Calculated properties

Calculations on monoclinic Fe<sub>2</sub>Fr<sub>3</sub>Br<sub>8</sub> (space group No. 8) with r2SCAN+U+rVV10 yield a volume per atom of 38.5 Å3/atom.

With r2SCAN meta-GGA, we obtain for hexagonal Ga<sub>3</sub>AuSr<sub>2</sub> (space group No. 187) a volume per atom of 25.8 Å3/atom.

Calculations on trigonal NpNa<sub>2</sub>Rb<sub>3</sub>F<sub>9</sub> (space group No. 164) with r2SCAN+U yield a volume per atom of 17.9 Å3/atom.

Calculations on tetragonal Ru<sub>2</sub>Mg<sub>2</sub>BaO<sub>7</sub> (space group No. 139) with r2SCAN meta-GGA yield a volume per atom of 11.4 Å3/atom.

With r2SCAN meta-GGA, we obtain for monoclinic NbHf<sub>2</sub>Sc<sub>3</sub>N<sub>6</sub> (space group No. 12) a volume per atom of 11.3 Å3/atom.

Calculations on tetragonal Ga<sub>3</sub>In<sub>4</sub>Ba<sub>2</sub>Ge (space group No. 115) with r2SCAN meta-GGA yield a volume per atom of 26.5 Å3/atom.

With r2SCAN+U+rVV10, we obtain for trigonal VZrI<sub>6</sub> (space group No. 162) a volume per atom of 37.8 Å3/atom.

With r2SCAN+rVV10, we obtain for tetragonal RaClF (space group No. 129) a volume per atom of 24.9 Å3/atom.

With r2SCAN meta-GGA, we obtain for monoclinic NiV<sub>2</sub>Si<sub>2</sub> (space group No. 12) a volume per atom of 12.8 Å3/atom.

Calculations on trigonal Zn<sub>2</sub>PbF<sub>6</sub> (space group No. 162) with r2SCAN meta-GGA yield a volume per atom of 14.4 Å3/atom.

Calculations on tetragonal PaMnSr<sub>2</sub>O<sub>6</sub> (space group No. 139) with r2SCAN+U yield a volume per atom of 14.3 Å3/atom.

Calculations on rhombohedral HgK<sub>4</sub>Sb<sub>2</sub> (space group No. 166) with r2SCAN+rVV10 yield a volume per atom of 43.4 Å3/atom.

With r2SCAN+U+rVV10, we obtain for monoclinic PuCu<sub>5</sub>Br<sub>12</sub> (space group No. 12) a volume per atom of 25.7 Å3/atom.

Calculations on monoclinic AlGa<sub>2</sub>ScS<sub>6</sub> (space group No. 15) with r2SCAN meta-GGA yield a volume per atom of 20.1 Å3/atom.

Calculations on orthorhombic Pt<sub>4</sub>HfSc<sub>3</sub> (space group No. 47) with r2SCAN meta-GGA yield a volume per atom of 17.9 Å3/atom.

Calculations on orthorhombic BiCa<sub>4</sub>SbS (space group No. 63) with r2SCAN+rVV10 yield a volume per atom of 31.0 Å3/atom.

With r2SCAN meta-GGA, we obtain for La3Mg4Ni4 (space group Immm) a volume per atom of 21.0 Å3/atom.

Calculations on Ca4Ni3In16 (space group P4/mmm) with r2SCAN meta-GGA yield a volume per atom of 23.1 Å3/atom.

Calculations on orthorhombic IrBaSi (space group No. 64) with r2SCAN meta-GGA yield a volume per atom of 26.4 Å3/atom.

With r2SCAN meta-GGA, we obtain for cubic Co<sub>8</sub>Mn<sub>3</sub>Si<sub>5</sub> (space group No. 221) a volume per atom of 10.8 Å3/atom.

Calculations on rhombohedral Zn<sub>15</sub>Ag<sub>2</sub>Ca<sub>2</sub> (space group No. 166) with r2SCAN meta-GGA yield a volume per atom of 16.1 Å3/atom.

Calculations on monoclinic PbFr<sub>2</sub>S<sub>3</sub> (space group No. 12) with r2SCAN+rVV10 yield a volume per atom of 38.0 Å3/atom.

Calculations on orthorhombic Ir<sub>3</sub>RhFe<sub>2</sub> (space group No. 63) with r2SCAN meta-GGA yield a volume per atom of 13.6 Å3/atom.

With r2SCAN meta-GGA, we obtain for hexagonal InNiZr (space group No. 189) a volume per atom of 17.7 Å3/atom.